Calculated properties

rhombohedral ScIn3O6 (space group R-3)
functional: r2SCANh
calculated E_g^dir: 3.60 eV
calculated band gap with SOC: 3.37 eV
density: 6.34 g/cm3
formation energy with respect to competing phases: 50 meV/atom

Rb6ZnAs2Te (space group R-3m)
functional: HSE06 hybrid DFT
calculated E_g^dir: 1.61 eV
calculated band gap with SOC: 1.42 eV

tetragonal NaGaTe2 (space group I-42d)
functional: HSE06 hybrid DFT
calculated E_g^dir: 2.30 eV
calculated band gap with SOC: 2.11 eV

tetragonal Sr6CaAl4O12Te (space group P4/mmm)
functional: HSE06 hybrid DFT
calculated E_g^dir: 1.89 eV